Crystal & Space group & Functional & Result \\
\hline
GePH & Cmc21, no. 36 & r²SCAN+rVV10 & me* along c 0.23 mₑ; electron effective mass along the a axis 0.25 mₑ; electron effective mass along the b axis 0.49 mₑ \\
SrCuCrS3 & Cmcm & r²SCAN & me* along c 0.41 mₑ; electron effective mass along the a axis 2.2 mₑ; electron effective mass along the b axis 7.3 mₑ \\
KYMnSe3 & Cmcm, no. 63 & r²SCAN+rVV10 & me* along c 2.1 mₑ; electron effective mass along the a axis 2.2 mₑ; electron effective mass along the b axis 16 mₑ \\
RbK2AcF6 & C2/m, no. 12 & r²SCAN & me* at 13° from c 0.60 mₑ; conduction-band effective mass normal to that direction 0.58 mₑ \\
Ba4Mn2PtO10 & Cmce, no. 64 & r²SCAN+U & me* along c 3.0 mₑ; electron effective mass along the a axis 6.6 mₑ \\
Rb2UF6 & Immm & r²SCAN+U & electron effective mass along the a axis 14 mₑ \\
Ge2OF4 & Cc, no. 9 & r²SCAN+rVV10 & me* (15° from a*) 1.1 mₑ; electron effective mass along the b axis 2.6 mₑ; me* at 15° from c 2.9 mₑ \\
TlYSiS4 & P21/m & r²SCAN+rVV10 & electron effective mass in a direction tilted 3 degrees from the a axis 0.69 mₑ; electron effective mass along the b axis 0.73 mₑ; me* at 3° from the ab-plane normal 2.3 mₑ \\
C2H5N5 & P21/c & r²SCAN+rVV10 & electron effective mass in a direction tilted 4 degrees from the a axis 1.3 mₑ; electron effective mass along the b axis 2.4 mₑ; me* at 4° from the ab-plane normal 2.7 mₑ \\
ordered inverse spinel magnesium gallate & P4122, no. 91 & r²SCAN & electron effective mass in the ab plane 0.31 mₑ; me* along c 0.31 mₑ \\
Ba2ZnB6O12 & P-1 & r²SCAN & me* at 3° from the ab-plane normal 0.60 mₑ; electron effective mass in a direction tilted 14 degrees from the a axis 0.71 mₑ; effective mass of electrons (18° from the normal to the a–c plane) 0.73 mₑ \\
RaHCl & P4/nmm, no. 129 & r²SCAN+rVV10 & electron effective mass in the ab plane 0.46 mₑ; me* along c 0.72 mₑ \\
CaMn2O2(PO4)2 & Fddd, no. 70 & r²SCAN+U & me* along c 1.2 mₑ; electron effective mass along the a axis 1.3 mₑ; electron effective mass along the b axis 1.8 mₑ \\
ordered Rb0.5Li0.5BH4 & Cmc21, no. 36 & r²SCAN & electron effective mass along the b axis 0.48 mₑ; electron effective mass along the a axis 0.54 mₑ; me* along c 1.2 mₑ \\
K3TmBi2S6 & C2/m, no. 12 & r²SCAN+rVV10 & electron effective mass along the a axis 0.40 mₑ; electron effective mass along the b axis 0.41 mₑ; effective mass of electrons along the ab-plane normal 18 mₑ \\
NiAs2O6 & P-31m, no. 162 & r²SCAN+U & electron effective mass in the ab plane 0.32 mₑ; me* along c 0.43 mₑ \\